First-principles data

[r2SCAN] orthorhombic TcRb3O3 [Cmcm, no. 63]: net magnetization = 0.00 μB/atom
[r2SCAN] monoclinic RuBiO4 [C2/c, no. 15]: net magnetization = 0.00 μB/atom
[r2SCAN] monoclinic OsMg2Li3O6 [C2/m, no. 12]: net magnetization = 0.00 μB/atom
[r²SCAN+U] tetragonal USrNa2F8 [I-4m2, no. 119]: net magnetization = 0.17 μB/atom
[r2SCAN] hexagonal Sn2IrTi6 [P-62m, no. 189]: net magnetization = 0.00 μB/atom
[r2SCAN] orthorhombic Al3MnV12 [Pmmm, no. 47]: net magnetization = 0.23 μB/atom
[r2SCAN] tetragonal Mn2CsP2 [I4/mmm, no. 139]: net magnetization = 0.00 μB/atom
[r2SCAN] monoclinic PdBa8As2 [C2/m, no. 12]: net magnetization = 0.13 μB/atom
[r2SCAN] tetragonal IrCoCr2 [P4/mmm, no. 123]: net magnetization = 0.26 μB/atom
[r2SCAN] monoclinic PuLiNaS3 [P2_1/m, no. 11]: net magnetization = 0.67 μB/atom
[r2SCAN] triclinic Bi12O16F5 [P-1, no. 2]: net magnetization = 0.03 μB/atom
[r2SCAN] HfCrGe [Pnma]: net magnetization = 0.00 μB/atom